First-principles data

## LaAl (space group Cmcm), Cd-on-Al substitution (Cd_Al) (10-fold site), 1 of 16 replaced
r2SCAN+SOC results
DOS within ~0.4 eV of EF: 0.620 states/eV per atom

## enargite-type Cu₃SbS₄, Mg-on-Cu substitution (Mg_Cu) (site 1 of 2), 1 of 12 replaced
HSE06 results
DOS within ~0.4 eV of EF: 0.155 states/eV per atom

## AgCuIn4 (space group Cccm), neutral Ag-on-Cu antisite, 36-atom cell
r²SCAN results
DOS within ~0.4 eV of EF: 0.335 states/eV per atom

## Sr2PtNi3Ge4 (space group P-4m2), neutral Ge vacancy (site 2 of 3), 30-atom cell
HSE06 results
DOS within ~0.4 eV of EF: 0.466 states/eV per atom

## Hf4ZnInC2 (space group P-6m2), neutral Zn-on-Hf antisite (site 1 of 2), 32-atom cell
GGA-PBEsol results
DOS within ~0.4 eV of EF: 0.513 states/eV per atom

## Ta₂NbW₄ (space group Cm), Hf-on-Ta substitution (Hf_Ta) (8-fold site), 1 of 8 replaced
HSE12s results
DOS within ~0.4 eV of EF: 0.611 states/eV per atom

## Rh2NiAl4 (space group R-3m), neutral Ni interstitial, 28-atom cell
TASK results
DOS within ~0.4 eV of EF: 0.288 states/eV per atom

## Mg₂PdGa₈ (space group P4/mmm), neutral Ga vacancy (V_Ga) (site 3 of 3), 33-atom supercell
r²SCAN results
DOS within ~0.4 eV of EF: 0.334 states/eV per atom